DFT results

With GGA-PBEsol, we obtain for polar orthorhombic (Pca21) ZrO2 with Ba on 3.12% of the cation sites and compensating vacancies on 1.56% of the O sites ((001) film at -1% biaxial strain, one quasi-random Zr31BaO63 cell, uniform polarization reversal with oxygen crossing the cation planes, through Pbcm) (remark: the same calculation in r2SCAN+rVV10 missed its lab check; real films switch at far lower fields) an E<sub>c</sub>,int from the path's maximum slope, forward direction of 17.2 MV/cm and an intrinsic E<sub>c</sub> from the steepest slope of the path (backward) of 15.7 MV/cm.
Calculations on an O atom (neighbours Ga at 1.86 Å (which has 4 O), Ga at 1.88 Å (4 O), Zn at 2.12 Å (5 O); H at 2.27 Å; 2.27 Å from the defect) at interstitial H (charge 0; as H on metal; nearest metals Zn at 1.8 Å, Zn at 1.9 Å, Ga at 2.5 Å, Ga at 3.2 Å and Zn at 3.5 Å) in amorphous gallium-zinc oxide (1:1 Ga:Zn) with r²SCAN (remark: a learned potential made the glass; the structure isn't a minimum in HSE06; this form is never the stable one in HSE06) yield an oxygen-17 isotropic hyperfine coupling (HFC) of -24.6 MHz, a principal ¹⁷O hyperfine coupling constant of smallest magnitude of -8.1 MHz, an intermediate-magnitude principal value of the ¹⁷O hyperfine tensor of -8.5 MHz and a largest-magnitude principal value of the ¹⁷O hyperfine tensor of -57.1 MHz.